Calculations on H at the Σ9 symmetric tilt grain boundary with [1-10] tilt axis and (114) habit plane in fcc Ir (most stable site, solute coverage of 1 atom per 1.25 nm²) with r²SCAN yield a shortest H-Ir distance from the solute of 1.74 Å, a Bader charge of the H solute of -0.07 e and a Voronoi volume of the H solute of 10.5 Å³. Calculations on interstitial H at the metastable form of the coincidence interface of IrAl(110) with O-terminated α-quartz SiO2(0001) (lowest-energy site, one solute atom per 1.27 nm², 10:6 surface unit cell match, twist angle 0°, SiO2 strain 1.4% and -0.6%) with r²SCAN (remark: an idealized interface, with no sites tried inside the SiO2; the partner has distorted; the clean interface may be only metastable; the host has moments that may be an artifact) yield a shortest H-Ir distance from the solute of 1.57 Å, a Bader charge of the H solute of -0.05 e and a Voronoi volume of the H solute of 16.5 Å³.